DFT results

Calculations on Mg2YLu3 (C2) with PET-MAD-S 1.6 (machine-learned potential) yield a highest zone-center phonon frequency of the computed cell of 208.6 1/cm and an energy relative to the composition-weighted average of MgY2 and MgLu2 in their R32 forms of 9.647 meV atom⁻¹. With GGA-PBE, we obtain for the L12 CuNi3 (111) surface (6.0 Å film) a spin polarization near E_F of -62.87 % and a maximum site-projected spin moment of 0.661 μB. Calculations on Hf2TiWSi8 (C222, No. 21) with DFT-LDA yield a density of electronic states g(E) within roughly 0.4 eV on either side of the Fermi level of 0.313 states/eV per atom. With PBE+D3(BJ), we obtain for a freestanding sheet of Bi2Te2Se (R-3m, No. 166) (2 layers) an energy of cleavage of 0.44 J m⁻².